Simulation summary

r2SCAN+rVV10 gives Pt2Au3GeTe12 in P2/m a volume of 26 Å³ per atom. DFT-LDA predicts that GaO$_{18}$Ti$_{36}$ in P3m1, no. 156 has a calculated band gap of 0.0 eV.